Simulation summary

r2SCAN meta-GGA run on Ga5PtMg (P4/mmm, #123) finished: mean net atomic charge of Mg from Bader analysis = 1.63 e, mean net atomic charge of Pt from Bader analysis = -1.40 e, mean net atomic charge of Ga from Bader analysis = -0.05 e
r2SCAN meta-GGA run on CrNi14Ga (P4/mmm) finished: mean net atomic charge of Cr from Bader analysis = 0.83 e, mean net atomic charge of Ni from Bader analysis = -0.09 e, mean net atomic charge of Ga from Bader analysis = 0.45 e
r2SCAN meta-GGA run on Ag5KS3 (P-62c, #190) finished: mean net atomic charge of K from Bader analysis = 0.83 e, mean net atomic charge of Ag from Bader analysis = 0.31 e, mean net atomic charge of S from Bader analysis = -0.79 e
r2SCAN+rVV10 run on RbAg2BrCl2 (P21/m) finished: mean net atomic charge of Rb from Bader analysis = 0.87 e, mean net atomic charge of Ag from Bader analysis = 0.47 e, mean net atomic charge of Br from Bader analysis = -0.49 e, mean net atomic charge of Cl from Bader analysis = -0.66 e
r2SCAN meta-GGA run on Co3TmP2 (Pmmn, #59) finished: mean net atomic charge of Tm from Bader analysis = 1.66 e, mean net atomic charge of Co from Bader analysis = -0.01 e, mean net atomic charge of P from Bader analysis = -0.82 e
r2SCAN meta-GGA run on ZnAg3Ba4 (Pmm2, #25) finished: mean net atomic charge of Ba from Bader analysis = 1.07 e, mean net atomic charge of Ag from Bader analysis = -1.12 e, mean net atomic charge of Zn from Bader analysis = -0.92 e
r2SCAN meta-GGA run on In5Zr (Cm, #8) finished: mean net atomic charge of Zr from Bader analysis = 1.00 e, mean net atomic charge of In from Bader analysis = -0.20 e
r2SCAN meta-GGA run on SnCo4Se8 (F-43m, #216) finished: mean net atomic charge of Co from Bader analysis = 0.59 e, mean net atomic charge of Sn from Bader analysis = 1.17 e, mean net atomic charge of Se from Bader analysis = -0.44 e
r2SCAN+rVV10 run on Cr2TlSe4 (P2/m, #10) finished: mean net atomic charge of Tl from Bader analysis = 0.60 e, mean net atomic charge of Cr from Bader analysis = 1.23 e, mean net atomic charge of Se from Bader analysis = -0.77 e
r2SCAN meta-GGA run on In2AuTi3 (P4/mmm, #123) finished: mean net atomic charge of Ti from Bader analysis = 1.07 e, mean net atomic charge of Au from Bader analysis = -1.44 e, mean net atomic charge of In from Bader analysis = -0.89 e
r2SCAN+rVV10 run on Bi3YLa3 (P213, #198) finished: mean net atomic charge of La from Bader analysis = 1.26 e, mean net atomic charge of Y from Bader analysis = 1.47 e, mean net atomic charge of Bi from Bader analysis = -1.75 e
r2SCAN meta-GGA run on Pd4YLaSi4 (P4/mmm, #123) finished: mean net atomic charge of La from Bader analysis = 1.57 e, mean net atomic charge of Y from Bader analysis = 1.80 e, mean net atomic charge of Pd from Bader analysis = -0.81 e, mean net atomic charge of Si from Bader analysis = -0.03 e
r2SCAN+rVV10 run on Cu3InTiTe4 (P21/m) finished: mean net atomic charge of Cu from Bader analysis = 0.14 e, mean net atomic charge of In from Bader analysis = 0.62 e, mean net atomic charge of Ti from Bader analysis = 1.44 e, mean net atomic charge of Te from Bader analysis = -0.62 e
r2SCAN+U run on CoZnHgF6 (P-31c, #163) finished: mean net atomic charge of Hg from Bader analysis = 1.39 e, mean net atomic charge of Zn from Bader analysis = 1.52 e, mean net atomic charge of Co from Bader analysis = 1.55 e, mean net atomic charge of F from Bader analysis = -0.74 e
r2SCAN meta-GGA run on Ir4Y5Ge10 (P4/mbm, #127) finished: mean net atomic charge of Y from Bader analysis = 1.72 e, mean net atomic charge of Ir from Bader analysis = -1.38 e, mean net atomic charge of Ge from Bader analysis = -0.31 e
r2SCAN meta-GGA run on Ge2SiS6 (Ibam, #72) finished: mean net atomic charge of Ge from Bader analysis = 1.42 e, mean net atomic charge of Si from Bader analysis = 2.68 e, mean net atomic charge of S from Bader analysis = -0.92 e
r2SCAN meta-GGA run on SnCu2Pt5 (Pbam, #55) finished: mean net atomic charge of Pt from Bader analysis = -0.40 e, mean net atomic charge of Cu from Bader analysis = 0.43 e, mean net atomic charge of Sn from Bader analysis = 1.12 e
r2SCAN meta-GGA run on LaRhSbO (P4/nmm) finished: mean net atomic charge of La from Bader analysis = 1.98 e, mean net atomic charge of Rh from Bader analysis = -0.52 e, mean net atomic charge of Sb from Bader analysis = -0.10 e, mean net atomic charge of O from Bader analysis = -1.36 e
r2SCAN+U run on CoP2O7 (P21/c, #14) finished: mean net atomic charge of Co from Bader analysis = 1.83 e, mean net atomic charge of P from Bader analysis = 3.88 e, mean net atomic charge of O from Bader analysis = -1.37 e
r2SCAN meta-GGA run on AuAg2Mn (I4/mmm, #139) finished: mean net atomic charge of Mn from Bader analysis = 0.92 e, mean net atomic charge of Ag from Bader analysis = -0.10 e, mean net atomic charge of Au from Bader analysis = -0.73 e
r2SCAN meta-GGA run on RhEuF6 (Fm-3m, #225) finished: mean net atomic charge of Eu from Bader analysis = 2.27 e, mean net atomic charge of Rh from Bader analysis = 1.82 e, mean net atomic charge of F from Bader analysis = -0.68 e
r2SCAN meta-GGA run on AlTi5Ge3 (P63/mcm, #193) finished: mean net atomic charge of Ti from Bader analysis = 1.07 e, mean net atomic charge of Al from Bader analysis = -0.52 e, mean net atomic charge of Ge from Bader analysis = -1.60 e
r2SCAN meta-GGA run on ZrSc3Ge2C2 (P3m1, #156) finished: mean net atomic charge of Sc from Bader analysis = 1.66 e, mean net atomic charge of Zr from Bader analysis = 1.74 e, mean net atomic charge of Ge from Bader analysis = -1.17 e, mean net atomic charge of C from Bader analysis = -2.19 e
r2SCAN+U run on GdCuSe2O6Cl (P-1, #2) finished: mean net atomic charge of Gd from Bader analysis = 2.27 e, mean net atomic charge of Cu from Bader analysis = 1.22 e, mean net atomic charge of Se from Bader analysis = 2.09 e, mean net atomic charge of Cl from Bader analysis = -0.66 e, mean net atomic charge of O from Bader analysis = -1.17 e
r2SCAN meta-GGA run on Y2Ni4As3P (P-4m2) finished: mean net atomic charge of Y from Bader analysis = 1.76 e, mean net atomic charge of Ni from Bader analysis = -0.19 e, mean net atomic charge of As from Bader analysis = -0.70 e, mean net atomic charge of P from Bader analysis = -0.68 e
r2SCAN meta-GGA run on CoTi3Hf3Te2 (P-62m, #189) finished: mean net atomic charge of Hf from Bader analysis = 0.90 e, mean net atomic charge of Ti from Bader analysis = 1.01 e, mean net atomic charge of Co from Bader analysis = -2.18 e, mean net atomic charge of Te from Bader analysis = -1.79 e
r2SCAN meta-GGA run on Al2Zn4Sc3 (C2/m, #12) finished: mean net atomic charge of Sc from Bader analysis = 1.45 e, mean net atomic charge of Zn from Bader analysis = -1.16 e, mean net atomic charge of Al from Bader analysis = 0.13 e
r2SCAN meta-GGA run on Sc8As4S3 (C2/m, #12) finished: mean net atomic charge of Sc from Bader analysis = 1.52 e, mean net atomic charge of As from Bader analysis = -1.84 e, mean net atomic charge of S from Bader analysis = -1.60 e
r2SCAN meta-GGA run on WN2 (P6422) finished: mean net atomic charge of W from Bader analysis = 2.63 e, mean net atomic charge of N from Bader analysis = -1.31 e
r2SCAN meta-GGA run on Cd4Ag2Na (I4/mmm, #139) finished: mean net atomic charge of Na from Bader analysis = 0.81 e, mean net atomic charge of Ag from Bader analysis = -0.27 e, mean net atomic charge of Cd from Bader analysis = -0.07 e
r2SCAN meta-GGA run on Pb3Zr5Ge (P63/mcm, #193) finished: mean net atomic charge of Zr from Bader analysis = 1.18 e, mean net atomic charge of Pb from Bader analysis = -1.49 e, mean net atomic charge of Ge from Bader analysis = -1.41 e
r2SCAN+U run on Co8LiO16 (P1, #1) finished: mean net atomic charge of Li from Bader analysis = 0.92 e, mean net atomic charge of Co from Bader analysis = 1.66 e, mean net atomic charge of O from Bader analysis = -0.89 e